r2SCAN + spin-orbit coupling run on monoclinic Ca3MoO6 (P21/c, monoclinic), p-type conduction (remark: The holes are so heavy that they may hop rather than move in bands, which the calculation assumes) finished: peak thermoelectric power factor per relaxation time at room temperature = 16 ×10¹⁰ W/(m K² s), peak thermoelectric power factor per relaxation time at 600 K = 18 ×10¹⁰ W/(m K² s), peak thermoelectric power factor per relaxation time at 900 K = 18 ×10¹⁰ W/(m K² s)
r2SCAN + spin-orbit coupling run on CdGa2SnAs4 (I-42m), electrons (remark: The undoped crystal's own electrons and holes change the coefficient by 10 μV/K or more up to 10¹⁸ per cm³ at 600 K and up to 10¹⁸ at 900 K, and the second set's often at heavier doping and lower temperature too. Those values hang on the gap, and on giving electrons and holes the same relaxation time. r2SCAN usually makes a gap too narrow. HSE06 gives these bands a gap of 0.57 eV) finished: peak thermoelectric power factor per relaxation time at room temperature = 0.56 ×10¹⁰ W/(m K² s), peak thermoelectric power factor per relaxation time at 600 K = 2.3 ×10¹⁰ W/(m K² s), peak thermoelectric power factor per relaxation time at 900 K = 7.1 ×10¹⁰ W/(m K² s)